Fe3Mn2PdNi6 [#25] by HSE12s (remark: doubtful: the cell isn't fully relaxed) -> volume 13.9 Å^3/atom
Fe2ZnSi [#123], +4.5% uniaxial strain along [001] by LDA -> net spin moment 0.34 μB per atom
Cd2ZnSe2Te [#119] by GGA-PBEsol -> electron band mass 0.06 m_0
Fe2Ni9As [#123], at 2.5 GPa by GGA-PBEsol -> volume 10.7 Å^3/atom
Ga5Al3Sb8 [#160] by HSE -> calculated minimum direct band gap 1.019 eV
europium hydride chloride [#129], -1% uniaxial strain along [110] by GGA-PBEsol (remark: doubtful: the gap is so narrow that the bands may be crossed or inverted) -> calculated VBM–CBM gap 0.07 eV
SrFeBi2O6 [#146], spins up-up-down by MS-B86bl -> maximum site-projected spin moment 3.987 μB, relative energy ΔE (FM start = 0) 6.170 meV per Fe atom
Ba2MgZnN [P4/mmm] by r²SCAN -> calculated VBM–CBM gap 0.00 eV
BaCaTaNbO6 [#216] by SOGGA -> mean density of states in a window of roughly ±0.2 eV centred on E_F 0.248 states/eV per atom
NbVFe6 [#187] by GGA-PBEsol -> volume 11.2 Å^3/atom
Sr5Ca [#123] by GGA-PBEsol -> bulk modulus 13 GPa
B2 MnRh, spins up-up-down by PBEsol+SOC -> mean density of states in a window of roughly ±0.4 eV centred on E_F 0.985 states/eV per atom, maximum site-projected spin moment 3.452 μB, magnitude of the largest atomic orbital magnetic moment 0.025 μB, energy difference ΔE with respect to the FM-initialised solution 2.451 meV per Mn atom [experiment: MnRh (tetragonal CuAu (L1_0) type, P4/mmm): ordered moment = 2.3 μB (for Mn, 77 K, neutron diffraction)]